Calculations on Fe1 Mn1 Pd1 Rh1 in I-4m2, no. 119 (P = 6 GPa) with GGA-PBEsol yield a D(E) averaged from about 0.2 eV below to about 0.2 eV above EF of 0.768 states/eV per atom, a Fermi-surface average of vF of 3.025 10⁵ m/s, a highest spin magnetic moment among all atomic sites of 3.167 μB and a spin polarization near the Fermi level of 36.15 %. With MS-B86bl, we obtain for Mo1 Rh8 in I4/mmm, no. 139 (biaxially strained by -1% in the (001) plane) a D(E) averaged from about 0.2 eV below to about 0.2 eV above EF of 0.932 states/eV per atom. With HSE, we obtain for Ir3 Ru3 V2 in R-3m, no. 166 (+5.4% shear, axes [0001] and [11-20]) (remark: doubtful: the k-mesh, or the interpolation on it, may be too coarse) a D(E) averaged from about 0.2 eV below to about 0.2 eV above EF of 0.606 states/eV per atom. Calculations on CsTcF6 in R-3m (-3% biaxial strain in the (0001) plane) with r²SCAN (remark: doubtful: the average over energy may be far from the value at the Fermi level itself, and can even change the other way) yield a D(E) averaged from about 0.2 eV below to about 0.2 eV above EF of 1.868 states/eV per atom. Calculations on Mn2Co3Sn in P-3m1 (on the lattice of Mn2Co3Ge) with r²SCAN yield a D(E) averaged from about 0.2 eV below to about 0.2 eV above EF of 0.323 states/eV per atom, a spin polarization near the Fermi level of 69.37 % and a highest spin magnetic moment among all atomic sites of 3.137 μB. Calculations on Cu3HgZn in C2/c with HSE yield a D(E) averaged from about 0.2 eV below to about 0.2 eV above EF of 0.224 states/eV per atom. With GGA-PBEsol, we obtain for Ni7 W1 in P-6m2, no. 187 (under uniaxial strain of +3% in the [1-100] direction, other dimensions fixed) a D(E) averaged from about 0.2 eV below to about 0.2 eV above EF of 1.038 states/eV per atom, an energy relative to the unstrained structure of 11.04 meV/atom and a longitudinal stress in uniaxial tension (+) or compression (−) of 10.59 GPa. With BEEF-vdW, we obtain for Mo3 Ti1 in Fm-3m, no. 225 ((111)-plane biaxial strain: +3%, cell clamped out of plane) a D(E) averaged from about 0.2 eV below to about 0.2 eV above EF of 0.899 states/eV per atom, a Fermi-surface average of vF of 5.076 10⁵ m/s, an energy relative to the unstrained structure of 36.89 meV/atom and a ⟨σ∥⟩ (tension positive) of 12.18 GPa. With LDA, we obtain for cubic Laves phase NbCo₂ (under uniaxial strain of -3.6% in the [111] direction, other dimensions fixed) a D(E) averaged from about 0.2 eV below to about 0.2 eV above EF of 1.511 states/eV per atom. With AM05, we obtain for Co1 Ni1 Si4 Ta2 in Pm, no. 6 a D(E) averaged from about 0.2 eV below to about 0.2 eV above EF of 0.412 states/eV per atom. With LDA (VWN), we obtain for Ag7 Cu1 in I4/mmm, no. 139 (remark: doubtful) a D(E) averaged from about 0.2 eV below to about 0.2 eV above EF of 0.241 states/eV per atom. With r2SCAN+SOC, we obtain for Al1 In1 Ti2 in P4/mmm, no. 123 a D(E) averaged from about 0.2 eV below to about 0.2 eV above EF of 0.745 states/eV per atom and a Fermi-surface average of vF of 3.388 10⁵ m/s.